Computed values

Task: estimate the PBE0-D3(BJ)//ωB97X-D3(BJ) result for the Cl-loss channel forming WCl₅⁻ in DEA to gaseous WCl₆ (remark: not checked against measurements).
Answer: 0 K thermochemical threshold energy -1.12 eV

Q: What does B2GP-PLYP-D3(BJ)//ωB97X-D3(BJ) give for the gas-phase dissociative ionization e⁻ + MnMe(CO) → Mn(CO)⁺ + CH3 + 2 e⁻ (remark: not checked against measurements; spin-contaminated; a structure keeps a stray imaginary mode)?
A: The 0 K thermochemical threshold energy is 8.53 eV.

Task: estimate the ωB97M-V//ωB97X-D3(BJ) result for the reaction Rh(CO)₂(NO)(g) + e⁻ → Rh(CO)(NO)⁻(g) + CO(g) (remark: not checked against measurements; spin-contaminated).
Answer: 0 K thermochemical threshold energy -0.10 eV

Q: What does r2SCAN-D4//ωB97X-D3(BJ) give for the gas-phase dissociative ionization e⁻ + ZnMe → Zn + CH3⁺ + 2 e⁻ (remark: not checked against measurements)?
A: The 0 K thermochemical threshold energy is 10.85 eV.

Q: What does ωB97M-V//ωB97X-D3(BJ) give for gas-phase MnI(CO)₃⁺ production via e⁻ + MnI(CO)₄ → MnI(CO)₃⁺ + CO + 2e⁻ (remark: not checked against measurements; far from the other functionals)?
A: The 0 K thermochemical threshold energy is 7.77 eV.

Task: estimate the ωB97M-V//ωB97X-D3(BJ) result for the gas-phase dissociative electron attachment e⁻ + InH3(NCMe) → InH3⁻ + MeCN (NCMe: acetonitrile) (remark: not checked against measurements).
Answer: 0 K thermochemical threshold energy 0.02 eV

Q: What does B2GP-PLYP-D3(BJ)//ωB97X-D3(BJ) give for the gas-phase dissociative ionization e⁻ + SiCl2(NMe3) → SiCl(NMe3) + Cl⁺ + 2 e⁻ (remark: not checked against measurements)?
A: The 0 K thermochemical threshold energy is 17.29 eV.

Task: estimate the PBE0-D3(BJ)//ωB97X-D3(BJ) result for the reaction SiCl₃(NH₂)(g) + e⁻ → SiCl₃(g) + NH₂⁺(g) + 2e⁻ (remark: not checked against measurements).
Answer: 0 K thermochemical threshold energy 15.58 eV

Task: estimate the B2GP-PLYP-D3(BJ)//ωB97X-D3(BJ) result for e + FeOCl → O + FeCl+ + 2e (dissociative ionization, gas phase) (remark: not checked against measurements; a ground state's spin is unsure).
Answer: 0 K thermochemical threshold energy 12.61 eV

Task: estimate the ωB97M-V//ωB97X-D3(BJ) result for the gas-phase dissociative ionization e⁻ + MeOH → OCH3 + H⁺ + 2 e⁻ (parent molecule: methanol).
Answer: 0 K thermochemical threshold energy 17.80 eV

Q: What does ωB97M-V//ωB97X-D3(BJ) give for the gas-phase ion-pair formation e⁻ + AlCl3(NMe3) → AlCl3⁻ + NMe3⁺ + e⁻ (remark: not checked against measurements)?
A: The 0 K thermochemical threshold energy is 8.37 eV.

Task: estimate the CCSD(T)//ωB97X-D3(BJ) result for the process e⁻ + CH₂ClCH₂Cl → CH₂ClCHCl⁻ + H (DEA, gas phase, product anion as loosely associated fragments) (parent molecule: 1,2-dichloroethane) (remark: not checked against measurements).
Answer: 0 K thermochemical threshold energy 0.98 eV

Q: What does B2GP-PLYP-D3(BJ)//ωB97X-D3(BJ) give for the gas-phase ion-pair formation e⁻ + SnF2Br2 → SnFBr2⁺ + F⁻ + e⁻ (remark: not checked against measurements)?
A: The 0 K thermochemical threshold energy is 9.82 eV.

Task: estimate the r2SCAN-D4//ωB97X-D3(BJ) result for the Cl-loss channel forming TaCl(NH₂)⁻ in DEA to gaseous TaCl₂(NH₂) (remark: not checked against measurements; a ground state's spin is unsure).
Answer: 0 K thermochemical threshold energy 4.41 eV

Task: estimate the ωB97M-V//ωB97X-D3(BJ) result for the gas-phase dissociative electron attachment e⁻ + Ga(NMe2)3 → Ga(NMe2)2 + NMe2⁻ (remark: not checked against measurements).
Answer: 0 K thermochemical threshold energy 2.71 eV

Task: estimate the r2SCAN-D4//ωB97X-D3(BJ) result for the gas-phase dissociative electron attachment e⁻ + c-C5HF7 → C5F7 (SMILES FC1=[C]C(F)(F)C(F)(F)C1(F)F) + H⁻ (parent molecule: 1,3,3,4,4,5,5-heptafluorocyclopentene) (remark: not checked against measurements).
Answer: 0 K thermochemical threshold energy 4.19 eV

Q: What does B2GP-PLYP-D3(BJ)//ωB97X-D3(BJ) give for the reaction ZnCl₂(C₂H₄)(g) + e⁻ → ZnCl₂(g) + C₂H₄⁺(g) + 2e⁻ (remark: not checked against measurements)?
A: The 0 K thermochemical threshold energy is 10.61 eV.

Q: What does PBE0-D3(BJ)//ωB97X-D3(BJ) give for the gas-phase dissociative ionization e⁻ + SnCl4(NCMe) → SnCl4 + MeCN⁺ + 2 e⁻ (NCMe: acetonitrile) (remark: not checked against measurements)?
A: The 0 K thermochemical threshold energy is 12.07 eV.

Task: estimate the ωB97M-V//ωB97X-D3(BJ) result for the gas-phase ion-pair dissociation e⁻ + CrCl₃ → CrCl₂⁺ + Cl⁻ + e⁻ (remark: not checked against measurements).
Answer: 0 K thermochemical threshold energy 9.05 eV

Task: estimate the ωB97M-V//ωB97X-D3(BJ) result for the gas-phase ion-pair formation e⁻ + Te(OH)(OMe) → Te(OMe)⁺ + OH⁻ + e⁻ (remark: not checked against measurements).
Answer: 0 K thermochemical threshold energy 9.47 eV

Task: estimate the B2GP-PLYP-D3(BJ)//ωB97X-D3(BJ) result for the Br-loss channel forming CF₃⁻ in DEA to gaseous CF₃Br (remark: not checked against measurements).
Answer: 0 K thermochemical threshold energy 1.19 eV

Q: What does r2SCAN-D4//ωB97X-D3(BJ) give for the gas-phase dissociative electron attachment e⁻ + WO2(NH2)2 → WO(NH2)2 + O⁻ (remark: not checked against measurements)?
A: The 0 K thermochemical threshold energy is 6.02 eV.

Q: What does B2GP-PLYP-D3(BJ)//ωB97X-D3(BJ) give for the gas-phase ion-pair formation e⁻ + GaCl(NMe2)2 → GaCl(NMe2)⁻ + NMe2⁺ + e⁻ (remark: not checked against measurements; a ground state's spin is unsure; the ion is taken intact, though it has a lower isomer)?
A: The 0 K thermochemical threshold energy is 9.67 eV.

Task: estimate the r2SCAN-D4//ωB97X-D3(BJ) result for dissociative attachment (e + LuS → Lu + S⁻, gas phase) (remark: not checked against measurements; includes a large, rough spin-orbit shift; an atom's spin-orbit lowering may be too small).
Answer: 0 K thermochemical threshold energy 3.32 eV